Computed values

hybrid DFT (HSE06) run on GaAs, vacancy–beryllium complex (V(As)–Be(Ga)), charge -1, spin 1/2, about Cs symmetry, nucleus: As with 4 Ga at 2.44 to 2.49 Å, 2.49 Å from the atom with the most spin, mean of 2 alike (remark: this charge is never the stable one; the isotropic part lacks core polarization; in a test radical the isotropic part was over 25% off the all-electron value) finished: ⁷⁵As hyperfine principal component A_1 (ordered by increasing magnitude) = 106 MHz, ⁷⁵As A-tensor principal value (second largest in magnitude) = 110 MHz, ⁷⁵As hyperfine principal component A_zz (largest in magnitude) = 158 MHz